DFT results

crystal, symmetry, case, method, remark, result
a-HfO2/a-In3GaZn2O8 stack, -, "O atom (bonded to 1 H at 0.97 Å, 2 Hf at 2.16 to 2.27 Å and 1 Zn at 2.19 Å; bonded to the added H; 1.0 Å into the amorphous HfO2 from the interface) at an O vacancy with added 2 H (charge +4; 0.7 Å into the amorphous HfO2 from the interface) in a stack", r²SCAN ΔSCF on HSE06 geometries, atoms' shifts narrowly missed their lab check; one small model of the interface; includes a wider rearrangement of the stack; the passivant doesn't stay bonded at the defect, O 1s binding energy shift relative to the average inside the defect-free amorphous HfO2 2.15 eV
baddeleyite (ZrO2), -, "Ti_Zr–O_i complex, charge +2, atom: O with 2 O at 1.46 to 1.48 Å, 1 Ti at 2.22 Å and 1 Zr at 2.69 Å, part of the defect", HSE06 ΔSCF on r²SCAN geometries, such values missed their lab check, O 1s core-level shift with respect to the site-averaged pristine bulk value 5.90 eV
SiO2/Si(110), -, O atom (bonded to 2 Si at 1.62 to 1.64 Å with an angle of 135°; 3.7 Å from the defect's centre; 0.2 Å into the amorphous SiO2 from the interface) at interstitial H (charge +1; 1.7 Å into the Si from the interface) in a stack, PBEsol ΔSCF on HSE06 geometries, atoms' shifts narrowly missed their lab check; one small model of the interface, O 1s binding energy shift with respect to the same atom without the defect 0.53 eV; initial-state component of the O 1s CLS vs. the same atom in the defect-free cell 0.54 eV; final-state (screening) contribution to the O 1s binding energy shift relative to the same atom in the defect-free structure -0.01 eV
a-InGaZnO4, -, "O atom (neighbours Zn at 2.01 Å (which has 4 O), In at 2.12 Å (5 O), In at 2.15 Å (5 O), Ga at 2.19 Å (4 O); 3.83 Å from the defect) at an O vacancy holding one H (charge -1; as H on metal; the missing O was bonded to 2 In and 1 Zn; nearest metals In at 1.8 Å, In at 1.9 Å, Zn at 2.2 Å, Ga at 2.8 Å and Ga at 3.0 Å)", r²SCAN ΔSCF, "not checked against measurements; a learned potential made the glass; the structure isn't a minimum in HSE06; it may ionize in a larger cell; metals trap two of the electrons, and in HSE06 such forms are almost never as stable as charge +1; without the cell's charged background, about 0.2 eV higher per unit of positive charge", "EB(O 1s) − ⟨EB(O 1s, defect-free film)⟩ -0.23 eV"
beta-Ga2O3, -, "Ti_Ga–O_i complex, charge -1, on the Ga site with 6 O at 1.94 to 2.07 Å, atom: O with 1 Ti at 1.91 Å, 2 Ga at 1.93 Å and 4 O at 2.22 to 2.48 Å, part of the defect", PBEsol ΔSCF on r²SCAN geometries, such values missed their lab check, O 1s core-level shift with respect to the site-averaged pristine bulk value -1.91 eV
α-cristobalite SiO2(101) with 4.9 single silanols per nm², -, "O atom (in C5H15N2O3Sn; bonded to 2 O) of the adsorbed product of the step O-SnMe(NMe2)2* + O3 → O-Sn(NMe2)2(OOOMe)* (earlier: SnMe(NMe2)3 binds at O-H and loses NMe2 as HNMe2), coverage 0.61 per nm²", PBEsol ΔSCF on r²SCAN+rVV10 geometries, "not checked against measurements; the product may have lower forms; less sure, as electrons probably drifted into a level that the hole pulls down", O 1s binding energy shift referenced to O bonded to 2 O in the free O3 molecule -6.58 eV
HfSiO4, I41/amd, "P_Si–v_O complex, charge -3, atom: O with 1 P at 1.71 Å and 2 Hf at 2.14 to 2.31 Å, 1.5 Å from the defect", PBEsol ΔSCF on r²SCAN geometries, such values missed their lab check, "EB(O 1s) − EB(O 1s, perfect crystal) -1.36 eV"
amorphous oxide of In and Zn in the atomic ratio 1:3, -, "O atom (neighbours Zn at 1.93 Å (which has 4 O), Zn at 1.94 Å (4 O), Zn at 1.94 Å (4 O), In at 2.26 Å (6 O)), defect-free, quenched sample 5", r²SCAN ΔSCF, not checked against measurements; a learned potential made the glass, "EB(O 1s) − ⟨EB(O 1s, defect-free film)⟩ -0.18 eV"
amorphous SiO2 on an amorphous InGaZnO4 substrate (structural model 2), -, "O atom (bonded to 1 Ga at 1.82 Å, 1 Zn at 1.98 Å and 1 In at 2.05 Å; 2.1 Å from the defect's centre; 1.8 Å into the amorphous InGaZnO4 from the interface) at a Ga vacancy with added H (charge -2; 1.1 Å into the amorphous InGaZnO4 from the interface) in a stack", HSE06 ΔSCF, atoms' shifts narrowly missed their lab check; one small model of the interface; includes a wider rearrangement of the stack; atoms move off their sites, O 1s binding energy shift relative to the average inside the defect-free amorphous InGaZnO4 -1.13 eV
orthorhombic Hf0.5Zr0.5O2(100) on amorphous SiO2, -, O atom (bonded to 2 Hf at 2.12 to 2.20 Å and 2 Zr at 2.15 to 2.21 Å; 2.4 Å from the defect's centre; 5.2 Å into the orthorhombic Hf0.5Zr0.5O2 from the interface) at an O vacancy (charge -2; 5.9 Å into the orthorhombic Hf0.5Zr0.5O2 from the interface) in a stack, PBEsol ΔSCF on HSE06 geometries, atoms' shifts narrowly missed their lab check; one small model of the interface; the alloy is an ordered stand-in, ΔEB(O 1s) relative to the mean defect-free o-Hf0.5Zr0.5O2 line 0.03 eV; initial-state part of the O 1s CLS referenced to the defect-free o-Hf0.5Zr0.5O2 mean line 0.09 eV; O 1s final-state shift relative to the mean line of the defect-free orthorhombic Hf0.5Zr0.5O2 interior -0.06 eV
orthorhombic Hf0.5Zr0.5O2 thin film between (111)-oriented TiN electrodes, -, added O atom (bonded to 6 Ti at 2.13 to 2.25 Å; 1.2 Å into the electrode from the electrode's outer plane that the polarization points towards) at O on N's site (1.2 Å into the electrode from the electrode's outer plane that the polarization points towards) in a stack, LAK ΔSCF on r²SCAN geometries, atoms' shifts narrowly missed their lab check; one small model of the interface; the stack's own moments are left out; the shift's zero is unsure by a few tenths of an eV; includes this model's interface dipole, "O 1s core-level binding energy shift, referenced to the mean line 3 to 5.5 Å from the metal in orthorhombic Hf0.5Zr0.5O2 without the defect 0.25 eV"
SiO2 on the polar planes of GaN, -, O atom (bonded to 1 Si at 1.66 Å and 2 Ga at 1.93 to 2.02 Å; 2.9 Å from the defect's centre; 0.6 Å into the amorphous SiO2 from the interface at the Ga face (0001) of GaN) at an N vacancy with added F (charge +2; 1.4 Å into the GaN from the interface at the Ga face (0001) of GaN) in a stack, r²SCAN ΔSCF on HSE06 geometries, atoms' shifts narrowly missed their lab check; one small model of the interface, O 1s binding energy shift relative to the average inside the defect-free amorphous SiO2 0.63 eV